{"compound": "wurtzite ZnS", "system": "uniaxial strain ∥ [0001]: +1.5%", "method": "PBEsol", "min. optical phonon freq. at Γ (imag. as negative) [1/cm]": 72.67}
{"compound": "ScS", "space_group": "Fm3̄m", "system": "in the LaS lattice", "method": "PBE", "elastic tensor component C44 [GPa]": 18.35, "ν (Hill average)": 0.164}
{"compound": "NbWS4", "space_group": "P-3m1", "method": "rev-vdW-DF2", "ΔEf [eV/atom]": -1.1}
{"compound": "wurtzite BeTe", "system": "(0001) biaxial strain, ε = -1.5%", "method": "GFN1-xTB (tight binding)", "cell volume per atom [Å³/atom]": 21}
{"compound": "ScZnTlC₂", "space_group": "P4̄m2", "system": "P = 5 GPa", "method": "PBE", "volume change [%]": -7.603}
{"compound": "PbLa₃As₃S", "space_group": "P6̄m2", "method": "PBEsol", "ΔEf [eV/atom]": -1.0}
{"compound": "YSc₃InN₅", "space_group": "Cmcm", "method": "PET-OMat-S (machine-learned potential)", "modulus of rigidity (Hill average) [GPa]": 117.2, "Young's modulus (Voigt–Reuss–Hill average) [GPa]": 287.6, "frequency of the highest optical mode at Γ in the computed cell [1/cm]": 617.2, "total energy with respect to the I4mm-ordered phase [meV/atom]": 3.996, "ν (Hill average)": 0.227, "polycrystalline longitudinal sound velocity [km/s]": 7.833}
{"compound": "TiTaNb5N7", "space_group": "I4mm", "system": "+1.2% shear strain between [001] and [100]", "method": "PBE", "average nearest-neighbour interatomic distance [angstrom]": 2.167, "shortest Ti–neighbor distance in the first coordination shell [angstrom]": 2.066, "d_max from Ti to its first coordination shell [angstrom]": 2.186}